Calculated properties

DFT-HSE06 gives Ga at the Au position (Ga_Au) in ZnCu2Au (I4/mmm) (1 in 8) a substitution energy of 0.15 eV.

optB86b-vdW predicts that MgCaGe (Pnma) (remark: doubtful: it includes the strain energy of another functional's geometry) has a formation energy per atom of -0.63 eV per atom.

PET-OMat-S (machine-learned potential) predicts that Cr9W2Mo2 (R3m) has a K_0 of 236 GPa.

DFT-HSE06 predicts that ordered Cd0.6Zn0.4S (R3m) has a computed widest DOS gap near the Fermi level E_F of 2.414 eV and a computed HOMO-LUMO energy gap ΔE_HL of 2.414 eV.